Simulation summary

| Formula | Space group | Case | Theory | Remark | Result |
|---|---|---|---|---|---|
| orthorhombic Hg2Zn2S3Se | Pmm2 | uniaxial strain ε = +1.6% along [100] | HSE06@PBE | - | calculated E_gap 1.2 eV |
| Ru3Co3Al2 | P-6m2 | - | revPBE | - | magnetic moment per atom 0.5 μB per atom |
| AgGaSSe | Pm | -2.25% biaxial strain in the (010) plane | PBE+D3(BJ) | doubtful | DOS near EF (about ±0.2 eV) 0.340 states/eV per atom; strain energy 7.821 meV atom⁻¹ |
| rhombohedral CuMo | R-3m | - | PBE+SOC | - | DOS near EF (about ±0.2 eV) 0.731 states/eV per atom; mean Fermi speed 5.764 10⁵ m/s |
| GeSi2O6 | C2 | +0.8% uniaxial strain along [100] | MACE-MPA-0 (machine-learned potential) | - | strain energy 0.192 meV atom⁻¹; σ (uniaxial, tension positive) 0.575 GPa |
| monoclinic Ge2SiN4 | P21/m | +2% (001) biaxial strain | HSE06@PBE | - | calculated direct gap Eg,dir 4.468 eV |
| hexagonal Ti3P2S3 | P-62m | - | PET-OMAD-S (machine-learned potential) | - | formation enthalpy -1.0 eV atom⁻¹ |
| tetragonal Zn2CdMgTe4 | P-4m2 | - | SCAN | doubtful: it includes the strain energy of another functional's geometry | formation enthalpy -0.6 eV atom⁻¹ |
| rhombohedral CrInSr3O6 | R-3c | - | PBE+U | - | formation enthalpy -2.7 eV atom⁻¹ |
| BaSrZr2O6 | I-42m | - | SevenNet-0 (machine-learned potential) | - | mean atomic volume 15 Å3/atom |
| orthorhombic MoTa | Cmmm | - | rev-vdW-DF2 | - | mean atomic volume 17 Å3/atom |
| cubic MnPd3 | Pm-3m | in the Ni3Mn lattice | PBE | - | magnetic moment per atom 1.0 μB per atom |
| Mn9FeGa16 | R3m | - | PBE | - | mean atomic volume 14 Å3/atom |
| H2FeO2 | - | 2D sheet, +1% equibiaxial in-plane strain | PBEsol | - | maximum local spin moment 3.613 μ_B; strain energy 0.305 meV atom⁻¹; mean normal membrane stress (tension positive) 0.606 N/m |
| monoclinic NbTi3O8 | P2/m | +3% (100) biaxial strain | SevenNet-l3i5 (machine-learned potential) | - | strain energy 15.49 meV atom⁻¹; mean in-plane normal stress in the tension-positive convention 7.481 GPa |
| rhombohedral Al3InO6 | R3 | - | PBEsol | - | calculated direct gap Eg,dir 3.732 eV |